DFT-r2SCAN predicts that interstitial O at the metastable form of the Σ5 (310)[001] symmetric tilt grain boundary in θ-CuAl2 (one solute atom per 0.91 nm²) (remark: not checked against measurements; a lower structure may exist) has a Rice-Wang ΔW_sep per solute, most favorable free-surface site on either side of the fracture (< 0 embrittling) of 0.10 eV, a work of separation with solute minus that without, per area (solute at the most stable site of either fracture surface) of 0.02 J/m² and a surface segregation energy from an interstitial site in bulk CuAl2, solute at its most stable site on either fracture surface (negative if bound) of -0.25 eV. HSE06 ΔSCF on r²SCAN+rVV10 geometries predicts that a Si atom (in Cl4H2NSi2; bonded to N, Cl and Si, and to O of the surface) of the adsorbed product of the step O-Si(SiCl3)Cl2* + NH3 → O-Si(SiCl3)Cl(NH2)* + HCl (earlier: Si2Cl6 binds at O-H and loses Cl as HCl; SiCl3 = trichlorosilyl) on α-cristobalite SiO2(101) with 4.9 single silanols per nm² (coverage 0.61 per nm²) (remark: its lab check passed, but had no case like this; the product may have lower forms) has a Si 2p3/2 binding energy (referenced to the vacuum level of the adsorbate-free surface, calibrated to one measured line) of 108.26 eV and a Si 2p3/2 CLS relative to the substrate component of -0.43 eV. ωB97M-V/C-PCM//B3LYP-D4 with no outer waters gives the reaction of [Ru(H2O)6]²⁺ with C2H3N3 in water to give [Ru(C2H3N3)(H2O)5]²⁺ and H2O (ligand, in any protonation state: 1,2,4-triazole) (remark: the same calculation in ωB97M-V/SMD missed its lab check) a log₁₀ K_bind (25 °C) of 9.0. PBEsol + a wind-force scattering model predicts that the jump of one solute Zn atom into a neighboring Nb vacancy in Nb (Im-3m) (2.86 Å jump with fractional vector 0.5, 0.5, 0.5) (remark: the same calculation in r2SCAN missed its lab check; its sign is often wrong in transition metals) has a wind effective charge–resistivity product K for current along the hop direction (negative if the atom is pushed with the electrons) of 47 μΩ cm.